DFT results

pyrite-type CdSe2 by perturbation theory (r2SCAN) -> high-frequency dielectric constant used as input to AMSET 8.8
Na3Sr2SbO6 in C2/m by PBE0 -> electronic part of the relative permittivity (ε_el) 2.96, lowest optical phonon frequency ω_opt(Γ) 89 cm-1, maximum phonon frequency ω_max at Γ (with NAC) 604 cm-1